Calculated properties

crystal, symmetry, theory, result
PdAu14Ga, Amm2, DFT-r2SCAN, electron occupation of the 4d subshell per palladium atom 9.4; occupied Pd 4d band centre relative to E_F -2.48 eV; electron occupation of the 5d subshell per gold atom 9.7; occupied Au 5d band centre relative to E_F -4.42 eV; electron occupation of the 4s subshell per gallium atom 1.5; occupied Ga 4s band centre relative to E_F -6.42 eV
Ge1 La2 Zn7, P-4m2, DFT-r2SCAN, electron occupation of the 5d subshell per lanthanum atom 2.8; occupied La 5d band centre relative to E_F -1.94 eV; electron occupation of the 4f subshell per lanthanum atom 0.2; occupied La 4f band centre relative to E_F -1.45 eV; electron occupation of the 3d subshell per zinc atom 10; occupied Zn 3d band centre relative to E_F -7.33 eV
Y2NiPt4Al3, P-4m2, DFT-r2SCAN, electron occupation of the 3p subshell per aluminum atom 2.3; occupied Al 3p band centre relative to E_F -3.64 eV
AgCd2InSe4, I-42m, r2SCAN+rVV10, electron occupation of the 4d subshell per silver atom 9.9; mean energy of the filled silver 4d states measured from the valence band edge -2.96 eV; electron occupation of the 4d subshell per cadmium atom 10; mean energy of the filled cadmium 4d states measured from the valence band edge -8.19 eV; electron occupation of the 5s subshell per indium atom 1.0; mean energy of the filled indium 5s states measured from the valence band edge -6.40 eV
Ac1 Am3 Cr4 O12, Pm, r2SCAN+U, electron occupation of the 6d subshell per americium atom 1.1; mean energy of the filled americium 6d states measured from the valence band edge -4.66 eV; electron occupation of the 5f subshell per americium atom 6.2; mean energy of the filled americium 5f states measured from the valence band edge -0.86 eV; electron occupation of the 2p subshell per oxygen atom 4.9; mean energy of the filled oxygen 2p states measured from the valence band edge -4.19 eV
Ni1 Sc1 Sn3, Cmmm, DFT-r2SCAN, electron occupation of the 3d subshell per scandium atom 1.9; occupied Sc 3d band centre relative to E_F -1.68 eV; electron occupation of the 3d subshell per nickel atom 9.0; occupied Ni 3d band centre relative to E_F -2.40 eV; electron occupation of the 5s subshell per tin atom 1.4; occupied Sn 5s band centre relative to E_F -8.03 eV
Ge1 Hf2 Ni2 Sn1, Pm, DFT-r2SCAN, electron occupation of the 5p subshell per tin atom 3.1; mean energy of the filled tin 5p states measured from the valence band edge -2.76 eV; electron occupation of the 4s subshell per germanium atom 1.4; mean energy of the filled germanium 4s states measured from the valence band edge -8.86 eV; electron occupation of the 4p subshell per germanium atom 3.2; mean energy of the filled germanium 4p states measured from the valence band edge -2.85 eV
Eu1 Mn7 O12, Im-3, r2SCAN+U, electron occupation of the 2p subshell per oxygen atom 5.0; occupied O 2p band centre relative to E_F -4.50 eV
Fe4 Ga1 Ta3, R-3m, DFT-r2SCAN, electron occupation of the 4p subshell per gallium atom 2.7; occupied Ga 4p band centre relative to E_F -3.67 eV
Sc2VCo3, R-3m, DFT-r2SCAN, electron occupation of the 3d subshell per scandium atom 2.0; occupied Sc 3d band centre relative to E_F -1.99 eV; electron occupation of the 3d subshell per vanadium atom 4.0; occupied V 3d band centre relative to E_F -2.11 eV; electron occupation of the 3d subshell per cobalt atom 7.9; occupied Co 3d band centre relative to E_F -1.88 eV
Ag1 Ca2 N1, R3m, DFT-r2SCAN, electron occupation of the 4d subshell per silver atom 9.9; occupied Ag 4d band centre relative to E_F -4.71 eV; electron occupation of the 2p subshell per nitrogen atom 4.8; occupied N 2p band centre relative to E_F -1.75 eV
Ba2Ca2Bi3, C2/m, r2SCAN+rVV10, electron occupation of the 5p subshell per barium atom 6.0; mean energy of the filled barium 5p states measured from the valence band edge -13.65 eV; electron occupation of the 6s subshell per bismuth atom 1.8; mean energy of the filled bismuth 6s states measured from the valence band edge -9.80 eV; electron occupation of the 6p subshell per bismuth atom 4.8; mean energy of the filled bismuth 6p states measured from the valence band edge -1.24 eV
As2 O6 Zn3, Pbam, DFT-r2SCAN, electron occupation of the 2p subshell per oxygen atom 5.2; mean energy of the filled oxygen 2p states measured from the valence band edge -3.36 eV
Ba1 Bi2 O9 Ta2, Cmc2_1, DFT-r2SCAN, electron occupation of the 5p subshell per barium atom 5.9; mean energy of the filled barium 5p states measured from the valence band edge -9.94 eV; electron occupation of the 6s subshell per bismuth atom 1.7; mean energy of the filled bismuth 6s states measured from the valence band edge -7.89 eV; electron occupation of the 6p subshell per bismuth atom 1.3; mean energy of the filled bismuth 6p states measured from the valence band edge -3.13 eV
As1 F6 Rb3, R3, DFT-r2SCAN, electron occupation of the 4p subshell per rubidium atom 6.0; mean energy of the filled rubidium 4p states measured from the valence band edge -9.00 eV; electron occupation of the 4s subshell per arsenic atom 1.7; mean energy of the filled arsenic 4s states measured from the valence band edge -6.99 eV; electron occupation of the 4p subshell per arsenic atom 1.3; mean energy of the filled arsenic 4p states measured from the valence band edge -4.91 eV
Li2MnOF3, P41, r2SCAN+U, electron occupation of the 3d subshell per manganese atom 4.9; mean energy of the filled manganese 3d states measured from the valence band edge -3.26 eV; electron occupation of the 2p subshell per oxygen atom 5.1; mean energy of the filled oxygen 2p states measured from the valence band edge -2.43 eV; electron occupation of the 2p subshell per fluorine atom 5.8; mean energy of the filled fluorine 2p states measured from the valence band edge -4.16 eV